crystal, symmetry, system, theory, remark, effective mass of electrons [m_0], experiment
SrB2PbS6, R-3, -, r2SCAN, doubtful, 0.64, -
Au2SiSe3, Cc, -, LDA, -, 0.43, -
C10H10O4Te2, P-1, -, MVS, -, 1.25, -
BaZn7O8, P3m1, -, r2SCAN, -, 0.22, -
BaCdNH, P63mc, -, HLE17, -, 0.31, -
SnWO5, C2, "+3% uniaxial deformation along [010], cell otherwise fixed", PBEsol, doubtful, 1.37, -
BaBiAsO6, P312, -, mTASK, -, 0.70, -
RbHg2GaTe4, I222, -, PBEsol, -, 0.19, -
wurtzite gallium(III) arsenide, -, shear strain of +5.4% between the [0001] and [1-100] directions, r2SCAN+D4, -, 0.06, unstrained GaAs (phase not stated): electron mass = 0.067 m_e (Γ minimum)
CsBe4As3, P4/mmm, "+3% uniaxial deformation along [001], cell otherwise fixed", HSE06, -, 0.36, -
LiBiO2, P63/mmc, -, LDA+U, -, 0.42, -
C4H10N4Se2, P-1, at 4 GPa, r2SCAN+D3(BJ), doubtful: the cell isn't fully relaxed, 1.83, -
Cd2Al2S2Se3, P-3m1, using the Mg2Al2S2Se3 cell parameters, r2SCAN+D3(BJ), -, 0.30, -
SrTe3, P-421m, -, WC, -, 0.33, -
Al6Se5S, P3m1, -, LDA, -, 0.48, -
ordered In0.2Al0.8As0.8Sb0.2, I-4m2, using the GaAl4As4Sb cell parameters, r2SCAN, -, 0.19, -
MgAg2SnS4, P-42m, -, SCAN, -, 0.19, -
C6H2B2Cl2O4, P-1, 2 GPa, PBEsol+D3(BJ), -, 1.55, -
NaAg2AlF6, Fm-3m, -, r2SCAN, -, 0.49, -
BrI, Cmcm, -3% biaxial strain parallel to (001), optPBE-vdW, doubtful: it relaxed to a cell whose proportions differ from the given one's by over 8%, 1.04, -
H4MnAs3NS6, R3, -, r2SCAN, -, 0.98, -
C6H6N2O2Te, P-1, -1% biaxial strain parallel to (001), HSE06+D3(BJ), -, 2.23, -
B2PAs, I-42d, [001] axis strained uniaxially by -0.8%, r2SCAN, -, 0.29, -
C4H14Cl2CoN2O6, P21/c, -, HISS, doubtful, 8.48, -